First-principles data

HSE06@PBE predicts that a neutral missing B atom (VB) in calcite-type gallium orthoborate [R3̄c] (cell size N_atoms = 40) has a calculated widest gap in the density of states around EF of 3.183 eV, a calculated electronic gap between occupied and empty levels of 0.916 eV, a total magnetic moment per cell of 3 μB and a largest single-site spin moment (m_max) of 0.519 μB.
HSE06@PBE gives the (112̄0) gallium mononitride surface [R3̄m] (thickness t = 9.4 Å) an IP of 4.9 eV. As measured, GaN (P63mc) has an ionisation energy of 7.5 eV (p-type; sum of electron affinity and band gap).
PET-MAD-S 1.6+D3(BJ) (machine-learned potential) gives a neutral Sb-on-Te antisite (site 2 of 4) in BiSb3Se2Te4 [Cm] (30-atom cell, from the pure elements) an E_form of 0.9 eV.
vdW-DF-cx predicts that chromium titanium hafnium nitride (CrTiHfN₃) [Imm2] (remark: doubtful: it includes the strain energy of another functional's geometry) has an E_f of -1.5 eV atom⁻¹.
GGA-PBEsol gives copper tantalum oxide (CuTaO₃) [R3̄c] an a of 5.168 Å, a unit-cell parameter c of 14.21 Å, a calculated density of 8.868 g/cc, an avg. NN distance rNN of 1.978 Å and a minimum distance between any two atoms of 1.973 Å.
revTPSS predicts that manganese iron antimonide (MnFeSb) [P6̄2m] has an electronic DOS in a window of about ±0.4 eV centered on the Fermi energy of 0.626 states/eV per atom, a spin polarisation near the Fermi level of -12.76 % and a largest single-site spin moment (m_max) of 3.413 μB.
BLYP predicts that the (11-20) surface of Na3ClI2 [P-3m1] (8.8 Å film) has an IP of 5.4 eV.
HSE06@PBE predicts that the neutral Al self-interstitial (Alᵢ) in tetragonal γ-lithium aluminium oxide (cell size N_atoms = 32) has a calculated electronic gap between occupied and empty levels of 1.197 eV, a total magnetic moment per cell of 1 μB and a largest single-site spin moment (m_max) of 0.068 μB.
GGA-PBEsol gives the (001) metallic silver surface (thickness t = 6.2 Å) an E_vac − EF of 4.4 eV. In the lab, it shows a work function of 4.64 eV (fcc, single crystal, (001) face).
r²SCAN predicts that the Fe-Co-Ni compound FeCoNi [Imm2] has an electronic DOS in a window of about ±0.4 eV centered on the Fermi energy of 0.815 states/eV per atom, a spin polarisation near the Fermi level of -66.80 % and a largest single-site spin moment (m_max) of 2.775 μB.
PBE+D3(BJ) predicts that the (100) surface of indium aluminum arsenide (In₂AlAs₃) [Imm2] (thickness t = 8.4 Å) has an electron affinity χ of 3.9 eV.
DFT-LDA gives a sheet of ZrSn2Se6 [C2/m] (1 layer) an IP of 5.9 eV.